AM05 predicts that WAlO4 in No. 88 (remark: doubtful: it includes the strain energy of another functional's geometry) has a formation energy of -2.4 eV per atom.

HSE06 hybrid DFT gives ordered Ba0.5Ca0.5As0.5P0.5 in No. 156 a density ρ of 3.893 g/cm^3, a mean nearest-neighbor separation of 2.776 Å, an average distance between each As atom and its closest neighbour of 2.414 Å and an average distance between each P atom and its closest neighbour of 2.414 Å.